Simulation summary

According to harmonic transition-state theory on rev-vdW-DF2, the bond-breaking step HCOOH* → HCOO* + hydrogen adatom on iridium (111) with a preadsorbed CO density of 7.8 nm⁻² (supercell area of 1.03 nm²) (remark: this method missed its lab check on clean surfaces' barriers; the layer rearranges into a higher form than its reference, and a lower one may exist; any barrier to entering the layer is left out) has a log10 of the reaction probability per collision from the gas (300 °C, if the layer doesn't block it) of -2.9.
According to harmonic transition-state theory on r2SCAN+rVV10//rev-vdW-DF2, MoO₂(acac)2* → MoO(acac)2* + O* on the Mo(110) surface carrying 24.0 adsorbed B per nm² (1.75 nm² cell, acac: acetylacetonate) (remark: the same calculation in rev-vdW-DF2 missed its lab check on clean surfaces' barriers; the barrier may be too high, as the path starts above the reactants' lowest state; the search may have missed a lower arrangement of the layer; may be too fast, as any rise to the separated fragments isn't counted) has a log10 of the reaction probability per collision from the gas (300 °C) of 0.0.
According to harmonic transition-state theory on rev-vdW-DF2, the reaction Al(C2H5)3* → Al(C2H5)2* + C2H5* on Al-terminated γ-TiAl(110) precovered with 6.6 C2H5 per nm² (supercell area of 1.37 nm²) (remark: this method missed its lab check on clean surfaces' barriers; the barrier may be too high, as the path starts above the reactants' lowest state; the saddle has no imaginary mode on a rigid slab; the surface itself rearranges; the layer rearranges into a higher form than its reference, and a lower one may exist; may include a further rebuilding of the surface; may be too fast, as any rise to the separated fragments isn't counted) has a log10 of the reaction probability per collision from the gas (300 °C, if the layer doesn't block it) of -31.0.
At the harmonic transition-state theory on RPBE//rev-vdW-DF2 level, the reaction AlH3(N(CH3)3)* → AlH3* + N(CH3)3* on Al-terminated Al3Ta(110) precovered with 7.2 Br per nm² (supercell area of 1.4 nm²) (remark: the layer has a lower arrangement that the search missed; the surface itself rearranges; may include a further rebuilding of the surface; the saddle is mainly another motion than the bond's breaking; may be too fast, as any rise to the separated fragments isn't counted) shows a log10 of the reaction probability per collision from the gas (300 °C, if the layer doesn't block it) of -11.0.
According to harmonic transition-state theory on optB88-vdW//rev-vdW-DF2, the reaction SiH3N(CH3)2* → N(CH3)2* + SiH3* on Co/Si-terminated CoSi(100) precovered with 3.4 CO per nm² (1.17 nm² cell) (remark: the same calculation in rev-vdW-DF2 missed its lab check on clean surfaces' barriers; only an estimate, as no saddle converged; may be too fast, as any rise to the separated fragments isn't counted) has a log10 of the reaction probability per collision from the gas (300 °C, if the layer doesn't block it) of 0.0.
At the harmonic transition-state theory on optB88-vdW//rev-vdW-DF2 level, the reaction N2H4* → NH2NH* + H* on Ru(10-15) precovered with 8.9 NH per nm² (1.35 nm² cell) (remark: the same calculation in rev-vdW-DF2 missed its lab check on clean surfaces' barriers; any barrier to entering the layer is left out) shows a log10 of the reaction probability per collision from the gas (300 °C, if the layer doesn't block it) of -1.5.
According to harmonic transition-state theory on rev-vdW-DF2, the reaction NiCp(NO)* → Ni(cyclo[CCHCHCHCH])(NO)* + H* on Ni/Si-terminated NiSi(111) precovered with 5.2 CH3 per nm² (supercell area of 1.16 nm²) (remark: this method missed its lab check on clean surfaces' barriers; the barrier may be too high, as the path starts above the reactants' lowest state; the layer rearranges into a higher form than its reference, and a lower one may exist; may be too fast, as any rise to the separated fragments isn't counted) has a log10 of the reaction probability per collision from the gas (300 °C, if the layer doesn't block it) of -13.5.
According to harmonic transition-state theory on optB88-vdW//rev-vdW-DF2, Si₂H₆* → 2 SiH₃* on Si-terminated tetragonal MoSi₂(112) with 16.9 F/nm² preadsorbed (supercell area of 1.24 nm²) (remark: the same calculation in rev-vdW-DF2 missed its lab check on clean surfaces' barriers; the layer has a lower arrangement that the search missed; the surface itself rearranges; the layer rearranges into a higher form than its reference, and a lower one may exist; may include a further rebuilding of the surface; only an estimate, as no saddle converged) has a log10 of the reaction probability per collision from the gas (300 °C, if the layer doesn't block it) of -31.5.